## alpha-quartz GeO2 [No. 152], point defect Fe_i
r2SCAN with HSE06 band edges results
remark: a lower state may be missing; less sure for a partly filled d or f shell; an unsure finite-size correction; the host's gap may be too narrow
transition level above valence band (+3/+2): 1.36 eV
transition level below conduction band (+3/+2): 4.13 eV

## c-Si, Pt_Si–F_i complex, net spin 1 μB at charge 0 and 0 μB at charge -1, in a metastable form at charge -1
HISS results
remark: this method missed its lab check
transition level above valence band (0/-1): 1.18 eV
transition level below conduction band (0/-1): 0.24 eV

## zinc-blende GaP, point defect Ag_Ga, net spin 2 μB at charge 0 and 1 μB at charge -1
hybrid DFT (HSE06) results
remark: the spin is unsure
transition level above valence band (0/-1): 0.46 eV
transition level below conduction band (0/-1): 1.80 eV

## zinc-blende AlP, point defect Gd_Al
DD-RSH-CAM results
remark: not converged with the cell's size; a charge may not be stable; 4f levels left out
transition level above valence band (+2/+1): 0.24 eV
transition level below conduction band (+2/+1): 2.25 eV

## cubic diamond (C), point defect Co_C, net spin 2 μB at charge -1 and 3 μB at charge -2
HISS results
remark: this method missed its lab check
transition level above valence band (-1/-2): 4.81 eV
transition level below conduction band (-1/-2): 1.21 eV

## isolated Si adatom on an unsupported 1T-HfS2 monolayer
r2SCAN+rVV10 results
remark: such values missed their lab check
transition level above valence band (+2/+1): 0.98 eV
transition level below conduction band (+2/+1): 0.64 eV
transition level relative to the vacuum level (+2/+1): -5.72 eV
transition level above valence band (+1/0): 1.34 eV
transition level below conduction band (+1/0): 0.29 eV
transition level relative to the vacuum level (+1/0): -5.37 eV

## Dy2O3 [Ia-3], Au on Dy's site, on the 24d site with 6 O neighbours at a mean 2.28 Å
G₀W₀@r2SCAN + r2SCAN relaxation energies results
remark: spin-orbit coupling matters here, and is left out; less sure for a partly filled d or f shell; may be too deep; the host's gap may be too narrow; not converged with the cell's size; not checked against measurements
transition level above valence band (0/-2): 2.69 eV

## 4H-SiC [No. 186], F_C–v_C complex, on the quasi-cubic site of C and the quasi-cubic site of C, net spin 1 μB at charge 0 and 0 μB at charge -1
DFT (r2SCAN) results
remark: this method missed its lab check
transition level above valence band (0/-1): 1.84 eV
transition level below conduction band (0/-1): 0.77 eV

## Ga3AlP4 [P-43m], Rh on Ga's site, an ordered alloy
DD-RSH-CAM results
remark: less sure for a partly filled d or f shell; a charge may not be stable
transition level above valence band (-1/-2): 2.16 eV
transition level below conduction band (-1/-2): 0.22 eV

## baddeleyite-type HfO2, Lu_Hf–Lu_Hf complex, net spin 1 μB at charge -1 and 0 μB at charge -2, in a metastable form at charge -2
HISS results
remark: one charge is never the lowest (negative U); the pair isn't bound at some charges; this method missed its lab check
transition level above valence band (-1/-2): 1.50 eV
transition level below conduction band (-1/-2): 5.07 eV

## ordered Mg0.5Zn0.5Se [No. 115], point defect N_i, an ordered alloy
DD-RSH-CAM results
remark: a lower state may be missing; this method missed its lab check
transition level above valence band (+1/0): 1.36 eV
transition level below conduction band (+1/0): 2.40 eV
transition level above valence band (0/-1): 2.18 eV
transition level below conduction band (0/-1): 1.57 eV

## B1 MgO, Al_Mg–B_Mg complex, in its lowest form at each charge
DFT (r2SCAN) results
remark: not checked against measurements
transition level above valence band (+2/+1): 4.47 eV
pressure coefficient of the transition level's height above the valence band (+2/+1): -13 meV/GPa
pressure coefficient of the transition level's depth below the conduction band (+2/+1): 75 meV/GPa